Computed values

crystal	space group	method	remark	formation energy per atom [eV per atom]	experiment
As3InS3Se3	R3m, no. 160	DFT-LDA	-	-0.26	-
Sn3SSeTe	P3m1, no. 156	DFT (PBEsol)	-	-0.39	-
Pb2SnZr3O9	P4/mmm, no. 123	MACE-MPA-0 (machine-learned potential)	-	-2.50	-
Ba2PbZrO6	P4/mmm, no. 123	MACE-MPA-0 (machine-learned potential)	-	-2.61	-
InTe	P63/mmc, no. 194	PBEsol+D3(BJ)	-	-0.21	InTe (I4/mcm): formation enthalpy = -17.2 kcal/mol (298 K)
TaSbMo2O11	R3m, no. 160	DFT (PBE)	doubtful: it includes the strain energy of another functional's geometry	-1.88	-
MgCd3S2Se2	P3m1, no. 156	PET-OMAD-S (machine-learned potential)	-	-0.77	-
MgAg2VF7	Imma, no. 74	PBE+U	-	-2.68	-
Fe3CoMnNi	P4mm, no. 99	DFT-LDA	-	-0.03	-
SnPt3S4Se4	P2/m	DFT (r2SCAN)	doubtful: it includes the strain energy of another functional's geometry	-0.41	-
W2NbCN2	P3m1, no. 156	PET-OMAD-S (machine-learned potential)	-	-0.57	-
In3GaSe4	Cmmm, no. 65	PET-MAD-S 1.6 (machine-learned potential)	-	-0.52	-
C15 TaV2	Fd-3m	DFT (PBE)	-	-0.11	-
PtTa2P3F3	Cm	SevenNet-0 (machine-learned potential)	doubtful: it includes the strain energy of another functional's geometry	-1.20	-
Hf3SnSe8	C2/m	vdW-DF-cx	-	-0.99	-
AlPO4	I-42m, no. 121	DFT (r2SCAN)	doubtful: it includes the strain energy of another functional's geometry	-2.56	AlPO4 (phase not stated): formation enthalpy = -1733.8 kJ/mol (single crystal, 298 K)
PtAuSn8	C222, no. 21	SevenNet-0 (machine-learned potential)	-	-0.21	-
Ru2Rh	C2/c, no. 15	optB88-vdW	-	0.00	-
Hf3ZrS8	P2/m, no. 10	DFT-LDA	doubtful: it includes the strain energy of another functional's geometry	-1.69	-
FeVO4	Cmmm, no. 65	DFT (PBE)	-	-1.87	FeVO4 (P-1): formation enthalpy = -277.72 kcal/mol (298 K)
ThSbTe	P4/nmm	AM05	-	-1.06	-
HoCo4Sb12	Im-3, no. 204	DFT (PBE)	-	-0.22	-
Al9PtNi2	P4/mmm, no. 123	DFT (PBE)	-	-0.30	-
Cd3STe2	P3m1, no. 156	PET-OMAD-S+D3(BJ) (machine-learned potential)	-	-0.36	-
TaNbS2Te2	P3m1, no. 156	optB88-vdW	-	-0.81	-
AgIn3	I4/mmm, no. 139	r2SCAN+rVV10	doubtful: it includes the strain energy of another functional's geometry	0.05	-
FeZnB8	C2/m	DFT (PBEsol)	-	0.24	-
WMo2N3	P-3m1, no. 164	SevenNet-0 (machine-learned potential)	-	-0.40	-
TiZrC2	P4/mmm, no. 123	MACE-MPA-0 (machine-learned potential)	-	-0.77	-
cinnabar-type CdTe	-	DFT (r2SCAN)	-	-0.47	CdTe (F-43m): formation enthalpy = -24.3 kcal/mol (298 K)
hexagonal WC	P-6m2	DFT (r2SCAN)	-	-0.23	formation enthalpy = -9.67 kcal/mol (α, 298.15 K)
Hf3AlC2 MAX phase	-	rSCAN	doubtful: it includes the strain energy of another functional's geometry	-0.98	-